Simulation summary

[PBEsol] PtPdS4, freestanding sheet, ε_biax = -3% in plane: mean nearest-neighbour distance = 2.353 Å, height difference Δz between the highest and lowest atoms = 2.576 Å, shortest Pt–neighbor distance in the first coordination shell = 2.354 Å, longest Pt bond length in the first coordination shell = 2.355 Å
[HSE06@PBE] Mg2ZnO3 (Pmmm, No. 47), P = 3 GPa: theoretical direct band gap = 4.658 eV